r2SCAN+rVV10 run on CH4 adsorbed on silicon (100)-(2×1) terminated with one Cl per dimer atom, non-dissociative adsorption, θ = 0.85 nm⁻² finished: d_min(H_ads···Cl_surf), nonbonded = 3.10 Å, maximum change in C–H bond length upon adsorption = 0.001 Å
rev-vdW-DF2 run on Rh5Si3 [Pbam] finished: maximum phonon frequency without LO-TO splitting = 421 1/cm, zero-point vibrational energy = 0.039 eV/atom, S_vib at 298 K per mole of formula units = 235.7 J/(mol K)